When the reaction O-H* + CoCp(CO)2 → O-Co(CO)2* + CpH (CoCp(CO)2 = dicarbonyl(cyclopentadienyl)cobalt) at a full inhibitor layer of bis(dimethylamino)dimethylsilane (bound by SiMe2(NMe2)2 + H* → SiC4H12N* + C2H7N; 2.1 per nm²), less one molecule per cell, on a-SiO2 with a surface OH coverage of 4.1 per nm² (surface cell area 1.45 nm², p = 10 Pa) is calculated with transition-state theory on ωB97M-V//r²SCAN+rVV10 (remark: not checked against measurements; one patch of a glass that a learned potential made; the reference layer relaxed to a lower form; the slab has a lower form; with estimated vibrations), the base-10 logarithm of the per-site net rate in s⁻¹ at 150 °C, assuming no competing reactions is -19.8, the base-10 logarithm of the per-site net rate in s⁻¹ at 250 °C, assuming no competing reactions is -16.1 and the base-10 logarithm of the per-site net rate in s⁻¹ at 350 °C, assuming no competing reactions is -13.5.

We ran transition-state theory on rev-vdW-DF2//r²SCAN+rVV10 on the reaction [C4H9S]* + ZnEt2 → Et* + [C4H9S]ZnEt* (ZnEt2 = diethylzinc) at a full inhibitor layer of butanethiol (bound by BuSH → C4H9S* + ½ H2; 5.9 per nm²), less one molecule per cell, on Mo(110) (clean surface) (surface cell area 1.54 nm², p = 10 Pa) (remark: not checked against measurements; from a constrained structure, not a true saddle; the product can fall back, so it assumes a further step that takes 1 s; the separated products may be too high; the top may be a constrained point on the way into the layer; with estimated vibrations) and found that its base-10 logarithm of the per-site net rate in s⁻¹ at 150 °C, assuming no competing reactions is -10.4, its base-10 logarithm of the per-site net rate in s⁻¹ at 250 °C, assuming no competing reactions is -11.0 and its base-10 logarithm of the per-site net rate in s⁻¹ at 350 °C, assuming no competing reactions is -11.4.